Simulation summary

NaCaMnCl5 (C2/c) by r2SCAN+U+rVV10 shifted to the HSE06 gap -> long-wavelength refractive index 1.65, clamped-ion dielectric permittivity ε(∞) 2.72, n(589 nm) 1.67, optical anisotropy Δn in the long-wavelength limit 0.011, optical anisotropy Δn (589 nm) 0.012, constringence 42
C14H12O2S2 (#2) by r2SCAN+rVV10 shifted to the HSE06 gap -> long-wavelength refractive index 1.86, clamped-ion dielectric permittivity ε(∞) 3.46, n(589 nm) 1.91, optical anisotropy Δn in the long-wavelength limit 0.225, optical anisotropy Δn (589 nm) 0.250, constringence 23
methylammonium hexafluorosilicate (#58) by r2SCAN+rVV10 shifted to the HSE06 gap -> long-wavelength refractive index 1.40, clamped-ion dielectric permittivity ε(∞) 1.95, n(589 nm) 1.40, optical anisotropy Δn in the long-wavelength limit 0.008, optical anisotropy Δn (589 nm) 0.009, constringence 110
K3TiBr6 (#14) by r2SCAN+U+rVV10 shifted to the HSE06 gap -> long-wavelength refractive index 1.77, clamped-ion dielectric permittivity ε(∞) 3.13, n(589 nm) 1.82, optical anisotropy Δn in the long-wavelength limit 0.015, optical anisotropy Δn (589 nm) 0.019, constringence 19
barium cadmium niobate (#164) by r2SCAN shifted to the HSE06 gap -> long-wavelength refractive index 2.10, clamped-ion dielectric permittivity ε(∞) 4.41, n(589 nm) 2.15, optical anisotropy Δn in the long-wavelength limit 0.021, optical anisotropy Δn (589 nm) 0.023, constringence 30
C11H8BrN3O (P-1) by r2SCAN+rVV10 shifted to the HSE06 gap -> long-wavelength refractive index 1.87, clamped-ion dielectric permittivity ε(∞) 3.49, n(589 nm) 1.94, optical anisotropy Δn in the long-wavelength limit 0.522, optical anisotropy Δn (589 nm) 0.610, constringence 15
Fe5O4F8 (#65) by r2SCAN+U shifted to the HSE06 gap -> long-wavelength refractive index 2.04, clamped-ion dielectric permittivity ε(∞) 4.14, n(589 nm) 2.28, optical anisotropy Δn in the long-wavelength limit 0.494, optical anisotropy Δn (589 nm) 0.810, direct optical absorption onset E_onset at 1 μm⁻¹ 2.57 eV
Cs2In2As2O7 (#44) by r2SCAN shifted to the HSE06 gap -> long-wavelength refractive index 1.71, clamped-ion dielectric permittivity ε(∞) 2.93, n(589 nm) 1.75, optical anisotropy Δn in the long-wavelength limit 0.042, optical anisotropy Δn (589 nm) 0.048, constringence 27